Simulation summary

formula	system	functional	remark	isotropic component of the ⁹¹Zr hyperfine tensor [MHz]
monoclinic ZrO2	Cl(O)–N(O), charge +1, spin 1/2, on the O site with 3 Zr at a mean 2.09 Å and the O site with 3 Zr at a mean 2.09 Å, about C1 symmetry, nucleus: Zr with 5 O at 2.04 to 2.24 Å, 1 N at 2.16 Å and 1 Cl at 2.63 Å, 2.16 Å from the atom with the most spin	DD-PBE0 on HSE06 geometries	this charge is never the stable one; the isotropic part is numerically unsure by about 3 MHz; the isotropic part lacks core polarization	13.5